Simulation summary

r2SCAN+rVV10 predicts that VTe (No. 129) has an rms thermal displacement of V atoms parallel to c at 298 K of 0.097 Å, a u_rms of V perpendicular to c at 298 K of 0.101 Å, an rms thermal displacement of Te atoms parallel to c at 298 K of 0.097 Å and a u_rms of Te perpendicular to c at 298 K of 0.110 Å.
r2SCAN+U gives MoAlSc₂O₆ (No. 146) an rms thermal displacement of Sc atoms parallel to c at 298 K of 0.065 Å, a u_rms of Sc perpendicular to c at 298 K of 0.061 Å, an rms thermal displacement of Al atoms parallel to c at 298 K of 0.063 Å, a u_rms of Al perpendicular to c at 298 K of 0.060 Å, an rms thermal displacement of Mo atoms parallel to c at 298 K of 0.055 Å and a u_rms of Mo perpendicular to c at 298 K of 0.052 Å.
r2SCAN gives SrPd3O6 (Cmmm) an rms displacement u_rms of O along [100] at T = 298 K of 0.067 Å, a root-mean-square displacement of oxygen atoms along b at 298 K of 0.069 Å and an rms thermal displacement of O atoms parallel to c at 298 K of 0.080 Å.
r2SCAN gives ScPtBiO₆ (No. 102) an rms thermal displacement of Bi atoms parallel to c at 298 K of 0.051 Å, a u_rms of Bi perpendicular to c at 298 K of 0.061 Å, an rms thermal displacement of Pt atoms parallel to c at 298 K of 0.046 Å, a u_rms of Pt perpendicular to c at 298 K of 0.051 Å, an rms thermal displacement of Sc atoms parallel to c at 298 K of 0.059 Å and a u_rms of Sc perpendicular to c at 298 K of 0.071 Å.
r2SCAN+U gives MnTiB₂O₆ (No. 148) an rms thermal displacement of Mn atoms parallel to c at 298 K of 0.077 Å, a u_rms of Mn perpendicular to c at 298 K of 0.077 Å, an rms thermal displacement of Ti atoms parallel to c at 298 K of 0.066 Å, a u_rms of Ti perpendicular to c at 298 K of 0.060 Å, an rms thermal displacement of B atoms parallel to c at 298 K of 0.076 Å and a u_rms of B perpendicular to c at 298 K of 0.064 Å.
r2SCAN+U predicts that Ni₃Zn₂O₈ (No. 12) has an rms displacement u_rms of O along [100] at T = 298 K of 0.075 Å, a root-mean-square displacement of oxygen atoms along b at 298 K of 0.071 Å and an rms thermal displacement of O atoms parallel to c at 298 K of 0.071 Å.
r2SCAN gives Ag2ZnSnS4 (I-4) an rms thermal displacement of S atoms parallel to c at 298 K of 0.129 Å and a u_rms of S perpendicular to c at 298 K of 0.119 Å.
r2SCAN+rVV10 gives CuGeO₃ (No. 12) an rms displacement u_rms of Cu along [100] at T = 298 K of 0.088 Å, a root-mean-square displacement of copper atoms along b at 298 K of 0.064 Å, an rms thermal displacement of Cu atoms parallel to c at 298 K of 0.093 Å, an rms displacement u_rms of Ge along [100] at T = 298 K of 0.086 Å, a root-mean-square displacement of germanium atoms along b at 298 K of 0.055 Å and an rms thermal displacement of Ge atoms parallel to c at 298 K of 0.081 Å.
r2SCAN+rVV10 predicts that AuS (No. 12) has an rms displacement u_rms of Au along [100] at T = 298 K of 0.137 Å, a root-mean-square displacement of gold atoms along b at 298 K of 0.114 Å, an rms thermal displacement of Au atoms parallel to c at 298 K of 0.104 Å, an rms displacement u_rms of S along [100] at T = 298 K of 0.133 Å, a root-mean-square displacement of sulfur atoms along b at 298 K of 0.102 Å and an rms thermal displacement of S atoms parallel to c at 298 K of 0.115 Å.
r2SCAN+U predicts that MoInMnF₆ (No. 163) has an rms thermal displacement of Mn atoms parallel to c at 298 K of 0.196 Å, a u_rms of Mn perpendicular to c at 298 K of 0.127 Å, an rms thermal displacement of In atoms parallel to c at 298 K of 0.181 Å, a u_rms of In perpendicular to c at 298 K of 0.180 Å, an rms thermal displacement of Mo atoms parallel to c at 298 K of 0.170 Å and a u_rms of Mo perpendicular to c at 298 K of 0.122 Å.
r2SCAN predicts that Hf₃K₂OF₁₂ (No. 166) has an rms thermal displacement of F atoms parallel to c at 298 K of 0.107 Å and a u_rms of F perpendicular to c at 298 K of 0.101 Å.
r2SCAN+U predicts that K2TiF5 (Pnma) has an rms displacement u_rms of K along [100] at T = 298 K of 0.123 Å, a root-mean-square displacement of potassium atoms along b at 298 K of 0.142 Å, an rms thermal displacement of K atoms parallel to c at 298 K of 0.145 Å, an rms displacement u_rms of Ti along [100] at T = 298 K of 0.099 Å, a root-mean-square displacement of titanium atoms along b at 298 K of 0.085 Å and an rms thermal displacement of Ti atoms parallel to c at 298 K of 0.096 Å.
r2SCAN+rVV10 predicts that TbO₂H₂Cl (No. 11) has an rms displacement u_rms of H along [100] at T = 298 K of 0.169 Å, a root-mean-square displacement of hydrogen atoms along b at 298 K of 0.185 Å, an rms thermal displacement of H atoms parallel to c at 298 K of 0.133 Å, an rms displacement u_rms of Cl along [100] at T = 298 K of 0.118 Å, a root-mean-square displacement of chlorine atoms along b at 298 K of 0.097 Å and an rms thermal displacement of Cl atoms parallel to c at 298 K of 0.096 Å.
r2SCAN predicts that CaCu2Sn2 (C2/m) has an rms displacement u_rms of Ca along [100] at T = 298 K of 0.110 Å, a root-mean-square displacement of calcium atoms along b at 298 K of 0.112 Å, an rms thermal displacement of Ca atoms parallel to c at 298 K of 0.124 Å, an rms displacement u_rms of Cu along [100] at T = 298 K of 0.119 Å, a root-mean-square displacement of copper atoms along b at 298 K of 0.092 Å and an rms thermal displacement of Cu atoms parallel to c at 298 K of 0.089 Å.
r2SCAN+rVV10 gives TiLiK₂As₂ (No. 72) an rms displacement u_rms of K along [100] at T = 298 K of 0.137 Å, a root-mean-square displacement of potassium atoms along b at 298 K of 0.133 Å, an rms thermal displacement of K atoms parallel to c at 298 K of 0.137 Å, an rms displacement u_rms of Li along [100] at T = 298 K of 0.128 Å, a root-mean-square displacement of lithium atoms along b at 298 K of 0.142 Å and an rms thermal displacement of Li atoms parallel to c at 298 K of 0.139 Å.
r2SCAN predicts that CaHfS₃O₁₂ (No. 161) has an rms thermal displacement of O atoms parallel to c at 298 K of 0.160 Å and a u_rms of O perpendicular to c at 298 K of 0.162 Å.
r2SCAN gives WBa₂N₃ (No. 2) an rms displacement u_rms of Ba along [100] at T = 298 K of 0.105 Å, a root-mean-square displacement of barium atoms along b at 298 K of 0.093 Å, an rms thermal displacement of Ba atoms parallel to c at 298 K of 0.098 Å, an rms displacement u_rms of W along [100] at T = 298 K of 0.076 Å, a root-mean-square displacement of tungsten atoms along b at 298 K of 0.074 Å and an rms thermal displacement of W atoms parallel to c at 298 K of 0.073 Å.
r2SCAN+rVV10 predicts that NaSn(C₂O₄)F·H₂O (No. 2) has an rms displacement u_rms of O along [100] at T = 298 K of 0.128 Å, a root-mean-square displacement of oxygen atoms along b at 298 K of 0.183 Å, an rms thermal displacement of O atoms parallel to c at 298 K of 0.133 Å, an rms displacement u_rms of F along [100] at T = 298 K of 0.166 Å, a root-mean-square displacement of fluorine atoms along b at 298 K of 0.145 Å and an rms thermal displacement of F atoms parallel to c at 298 K of 0.131 Å.
r2SCAN gives SrYCuS3 (Pnma) an rms displacement u_rms of Sr along [100] at T = 298 K of 0.126 Å, a root-mean-square displacement of strontium atoms along b at 298 K of 0.084 Å, an rms thermal displacement of Sr atoms parallel to c at 298 K of 0.095 Å, an rms displacement u_rms of Y along [100] at T = 298 K of 0.080 Å, a root-mean-square displacement of yttrium atoms along b at 298 K of 0.075 Å and an rms thermal displacement of Y atoms parallel to c at 298 K of 0.091 Å.
r2SCAN gives hexagonal Li3Sb (P63/mmc) an rms thermal displacement of Li atoms parallel to c at 298 K of 0.188 Å, a u_rms of Li perpendicular to c at 298 K of 0.155 Å, an rms thermal displacement of Sb atoms parallel to c at 298 K of 0.104 Å and a u_rms of Sb perpendicular to c at 298 K of 0.096 Å.
r2SCAN gives BiLi₆KO₆ (No. 166) an rms thermal displacement of K atoms parallel to c at 298 K of 0.151 Å, a u_rms of K perpendicular to c at 298 K of 0.126 Å, an rms thermal displacement of Li atoms parallel to c at 298 K of 0.094 Å, a u_rms of Li perpendicular to c at 298 K of 0.102 Å, an rms thermal displacement of Bi atoms parallel to c at 298 K of 0.059 Å and a u_rms of Bi perpendicular to c at 298 K of 0.065 Å.
r2SCAN gives stannite-type SnFeAg₂S₄ an rms thermal displacement of S atoms parallel to c at 298 K of 0.118 Å and a u_rms of S perpendicular to c at 298 K of 0.125 Å.
r2SCAN gives BiLaSr₂O₆ (No. 148) an rms thermal displacement of O atoms parallel to c at 298 K of 0.127 Å and a u_rms of O perpendicular to c at 298 K of 0.108 Å.
r2SCAN predicts that Hf3Cu4Ge2 (P-62m) has an rms thermal displacement of Hf atoms parallel to c at 298 K of 0.066 Å, a u_rms of Hf perpendicular to c at 298 K of 0.068 Å, an rms thermal displacement of Cu atoms parallel to c at 298 K of 0.083 Å, a u_rms of Cu perpendicular to c at 298 K of 0.076 Å, an rms thermal displacement of Ge atoms parallel to c at 298 K of 0.061 Å and a u_rms of Ge perpendicular to c at 298 K of 0.067 Å.
r2SCAN predicts that Ta₅S₈ (No. 194) has an rms thermal displacement of Ta atoms parallel to c at 298 K of 0.059 Å, a u_rms of Ta perpendicular to c at 298 K of 0.059 Å, an rms thermal displacement of S atoms parallel to c at 298 K of 0.069 Å and a u_rms of S perpendicular to c at 298 K of 0.068 Å.
r2SCAN+U gives CoSiB₂O₆ (No. 148) an rms thermal displacement of Co atoms parallel to c at 298 K of 0.068 Å, a u_rms of Co perpendicular to c at 298 K of 0.062 Å, an rms thermal displacement of Si atoms parallel to c at 298 K of 0.057 Å, a u_rms of Si perpendicular to c at 298 K of 0.050 Å, an rms thermal displacement of B atoms parallel to c at 298 K of 0.069 Å and a u_rms of B perpendicular to c at 298 K of 0.056 Å.
r2SCAN+rVV10 predicts that Hf₃Te₂ (No. 139) has an rms thermal displacement of Hf atoms parallel to c at 298 K of 0.078 Å, a u_rms of Hf perpendicular to c at 298 K of 0.074 Å, an rms thermal displacement of Te atoms parallel to c at 298 K of 0.081 Å and a u_rms of Te perpendicular to c at 298 K of 0.078 Å.
r2SCAN predicts that La₂CaS₂F₄ (No. 139) has an rms thermal displacement of F atoms parallel to c at 298 K of 0.094 Å and a u_rms of F perpendicular to c at 298 K of 0.103 Å.
r2SCAN predicts that ULi₆O₆ (No. 166) has an rms thermal displacement of Li atoms parallel to c at 298 K of 0.098 Å, a u_rms of Li perpendicular to c at 298 K of 0.118 Å, an rms thermal displacement of U atoms parallel to c at 298 K of 0.064 Å, a u_rms of U perpendicular to c at 298 K of 0.064 Å, an rms thermal displacement of O atoms parallel to c at 298 K of 0.085 Å and a u_rms of O perpendicular to c at 298 K of 0.091 Å.
r2SCAN gives GaCuKF₆ (No. 14) an rms displacement u_rms of K along [100] at T = 298 K of 0.173 Å, a root-mean-square displacement of potassium atoms along b at 298 K of 0.147 Å, an rms thermal displacement of K atoms parallel to c at 298 K of 0.157 Å, an rms displacement u_rms of Cu along [100] at T = 298 K of 0.106 Å, a root-mean-square displacement of copper atoms along b at 298 K of 0.106 Å and an rms thermal displacement of Cu atoms parallel to c at 298 K of 0.085 Å.
r2SCAN gives ZnCu₂SiTe₂S₂ (No. 42) an rms displacement u_rms of Si along [100] at T = 298 K of 0.096 Å, a root-mean-square displacement of silicon atoms along b at 298 K of 0.088 Å, an rms thermal displacement of Si atoms parallel to c at 298 K of 0.090 Å, an rms displacement u_rms of Te along [100] at T = 298 K of 0.104 Å, a root-mean-square displacement of tellurium atoms along b at 298 K of 0.091 Å and an rms thermal displacement of Te atoms parallel to c at 298 K of 0.095 Å.
r2SCAN predicts that PtMgTeO₆ (No. 163) has an rms thermal displacement of Mg atoms parallel to c at 298 K of 0.079 Å, a u_rms of Mg perpendicular to c at 298 K of 0.078 Å, an rms thermal displacement of Pt atoms parallel to c at 298 K of 0.061 Å, a u_rms of Pt perpendicular to c at 298 K of 0.048 Å, an rms thermal displacement of Te atoms parallel to c at 298 K of 0.062 Å and a u_rms of Te perpendicular to c at 298 K of 0.050 Å.